Computed values

Formula  Space group  Method  Result  measured
LiGeBr$_{3}$  #148  r2SCAN+rVV10  density 4.00 g/cm³; energy above competing phases 34 meV/atom; cohesive energy 3.02 eV/atom  -
PtTl  P6/mmm  DFT (r2SCAN)  density 15.17 g/cm³; energy above competing phases 23 meV/atom; cohesive energy 4.05 eV/atom; states at Fermi level 0.27 per eV per atom  -
Sc2CCl2  R3m  r2SCAN+rVV10  density 3.15 g/cm³; energy above competing phases 230 meV/atom; cohesive energy 5.40 eV/atom  -
PbP2O7  P21  r2SCAN+rVV10  density 4.58 g/cm³; energy above competing phases 35 meV/atom; cohesive energy 4.98 eV/atom  -
nickel digermanide  #225  DFT (r2SCAN)  density 7.39 g/cm³; energy above competing phases 63 meV/atom; cohesive energy 4.25 eV/atom; states at Fermi level 0.34 per eV per atom  -
C11b moly disilicide  -  DFT (r2SCAN)  density 6.30 g/cm³; energy above competing phases -149 meV/atom; cohesive energy 5.46 eV/atom; states at Fermi level 0.07 per eV per atom  density 6.3 g/cm³ (C11b)
SrAc$_{3}$  #221  DFT-PBE  density 6.86 g/cm³; energy above competing phases 50 meV/atom; cohesive energy 3.11 eV/atom; states at Fermi level 1.44 per eV per atom  -
Ca$_{2}$ZnO$_{2}$Cl$_{2}$  #139  r2SCAN+rVV10  density 3.66 g/cm³; cohesive energy 4.64 eV/atom  -
Cu2ZnSc2S5  R3m  DFT (r2SCAN)  density 3.99 g/cm³; energy above competing phases 8 meV/atom; cohesive energy 4.59 eV/atom  -
HgF2  P-3m1  r2SCAN+rVV10  density 9.42 g/cm³; energy above competing phases 103 meV/atom; cohesive energy 2.36 eV/atom  HgF2 (Fm-3m): cohesive energy 2.25 eV per atom (heats of formation)
NdMgNi4  F-43m  DFT (r2SCAN)  density 7.74 g/cm³; energy above competing phases -33 meV/atom; states at Fermi level 0.56 per eV per atom  -
LaFeCoSi$_{2}$  #119  DFT (r2SCAN)  density 6.28 g/cm³; energy above competing phases 34 meV/atom; cohesive energy 5.09 eV/atom; states at Fermi level 0.65 per eV per atom  -
Zr2Ir  I4/mmm  DFT-PBE  density 10.66 g/cm³; energy above competing phases 68 meV/atom; cohesive energy 7.19 eV/atom; states at Fermi level 0.77 per eV per atom  -
BaRuP  #129  r2SCAN+rVV10  density 5.54 g/cm³; energy above competing phases -1 meV/atom; cohesive energy 5.13 eV/atom; states at Fermi level 0.59 per eV per atom  -
Li$_{3}$(SO$_{4}$)Br  #129  DFT (r2SCAN)  density 3.05 g/cm³; energy above competing phases 68 meV/atom; cohesive energy 4.17 eV/atom  -
ZnBeTe$_{2}$  #115  DFT (r2SCAN)  density 5.36 g/cm³; energy above competing phases 19 meV/atom; cohesive energy 2.95 eV/atom  -